Simulation summary

TASK run on an O vacancy with added NH near the interface of amorphous HfO2 on amorphous In2O3, 1.0 Å into the amorphous HfO2 from interface 1 (remark: one site in one model; shallow levels aren't counted; the passivant doesn't stay bonded at the defect; the defect moves or rebonds away from this site; a nearby site is lower; a lower state of another sort isn't counted; includes a wider rearrangement of the stack; a more oxidized form may be more stable; its depth differs with its charge) finished: lowest-formation-energy charge state with the Fermi level at the valence band edge of amorphous In₂O₃ = 6 e